Calculated properties

Nb3VSe10 (P1); PET-OMat-S (machine-learned potential); transverse elastic wave velocity in the polycrystal 2.073 km/s; θD^el 239.4 K
Hg4 Mg2 S1 Se5 (Cm, #8); DFT-PBEsol; transverse elastic wave velocity in the polycrystal 1.477 km/s; θD^el 164.8 K
Cu1 I2 Rb3 (Immm, #71); HSE03; transverse elastic wave velocity in the polycrystal 1.207 km/s; θD^el 108.2 K
Ag2 S5 Sr2 Th1 (C2/m, #12); SG4; transverse elastic wave velocity in the polycrystal 2.069 km/s; θD^el 241.2 K